Computed values

r2SCAN+rVV10 predicts that a bilayer of α-In2Se3 (fourfold side down) with its upper layer shifted 1/6 of the cell's long diagonal from AbBcA AcCbA stacking (sites lettered from the bottom, anions in capitals, AbBcA BaAcB is at 1/3) (remark: not checked against measurements; rough, as the gap is nearly or fully closed; a layer's own planes slip at some shifts, so it may keep its form only by symmetry) has an energy relative to AbBcA BaAcB stacking of 51.49 meV per unit cell, a vertical distance between the nearest atomic planes of adjacent layers of 3.315 Å and a potential step ΔV (upper minus lower vacuum) of -2460.6 mV.